Q: What does r2SCAN give for a Ni dopant on a Fe site in Fe₃Sn in P6₃/mmc, #194 (1 in every 18 substituted)?
A: The density of electronic states g(E) within roughly 0.4 eV on either side of the Fermi level is 0.523 states/eV per atom, the degree of spin polarisation around E_F is -27.44 %, the net magnetic moment of the simulation cell (spin only) is 43.35 Bohr magnetons and the largest on-site spin moment is 2.662 Bohr magnetons.

Q: What does rev-vdW-DF2 give for ZrPdBi in Pmma, #51?
A: The density of electronic states g(E) within roughly 0.4 eV on either side of the Fermi level is 0.786 states/eV per atom.

Task: estimate the r2SCAN+D3(BJ) result for a neutral Al-on-Ca antisite defect (4-fold site) in Ca₄ZnAl in P4/mmm, #123 (24-atom simulation cell).
Answer: density of electronic states g(E) within roughly 0.4 eV on either side of the Fermi level 0.633 states/eV per atom

Q: What does SOGGA give for Cl substituting for Te in Cu2AlTeSe2 in Cm (1 in 6)?
A: The density of electronic states g(E) within roughly 0.4 eV on either side of the Fermi level is 0.485 states/eV per atom.

Q: What does PBEsol give for a neutral Hf-on-Pt antisite (site 2 of 4) in HfPt9Sn2 in P4/mmm (24-atom cell)?
A: The density of electronic states g(E) within roughly 0.4 eV on either side of the Fermi level is 0.384 states/eV per atom.

Q: What does r2SCAN+SOC give for Ni₆AgIn₄Bi in Imm2, #44?
A: The density of electronic states g(E) within roughly 0.4 eV on either side of the Fermi level is 0.508 states/eV per atom.

Task: estimate the optB86b-vdW result for IrGaAl₄ in Fddd, #70.
Answer: density of electronic states g(E) within roughly 0.4 eV on either side of the Fermi level 0.319 states/eV per atom

Task: estimate the HSE06 result for Sc substituting for Hf in HfNbWC3 in P3m1 (1 in 4).
Answer: density of electronic states g(E) within roughly 0.4 eV on either side of the Fermi level 0.212 states/eV per atom

Q: What does SOGGA11 give for Au₆AgSn in P-6m2, #187?
A: The density of electronic states g(E) within roughly 0.4 eV on either side of the Fermi level is 0.285 states/eV per atom.

Task: estimate the PBEsol result for a two-dimensional (2D) nanosheet of PtSnNb₂S₈.
Answer: density of electronic states g(E) within roughly 0.4 eV on either side of the Fermi level 0.321 states/eV per atom

Q: What does LDA give for theta-tantalum nitride in P-6m2, #187?
A: The density of electronic states g(E) within roughly 0.4 eV on either side of the Fermi level is 0.076 states/eV per atom.

Q: What does HSE06 give for a neutral missing In atom (site 2 of 6) in In₆P₂As₃Sb in P3m1, #156 (36-atom simulation cell)?
A: The density of electronic states g(E) within roughly 0.4 eV on either side of the Fermi level is 0.444 states/eV per atom.

Task: estimate the r2SCAN result for a Zn dopant on a Ga site (site 2 of 3) in La₂NiGa₈ in Cmmm, #65 (1 in every 24 substituted) (remark: doubtful: the cells may differ in a second way, such as a distortion that only some of them made, so their differences needn't come from the stated change).
Answer: density of electronic states g(E) within roughly 0.4 eV on either side of the Fermi level 0.396 states/eV per atom

Q: What does r2SCAN give for a Ga dopant on a B site in titanium monoboride in Pnma, #62 (dopant: Ga, 12.5%)?
A: The density of electronic states g(E) within roughly 0.4 eV on either side of the Fermi level is 0.480 states/eV per atom.

Task: estimate the LDA result for a neutral interstitial B atom in Nb₂Cr in I4/mmm, #139 (27-atom simulation cell).
Answer: density of electronic states g(E) within roughly 0.4 eV on either side of the Fermi level 0.959 states/eV per atom

Q: What does r2SCAN give for an Au dopant on a Ni site in Ta₃Ni in Pm-3n, #223 (1 in every 8 substituted)?
A: The density of electronic states g(E) within roughly 0.4 eV on either side of the Fermi level is 1.012 states/eV per atom.